We ran MACE-MPA-0 (machine-learned potential) on Sr3MgO4 (No. 65) and found that its formation energy from the elements is -2.68 eV atom⁻¹.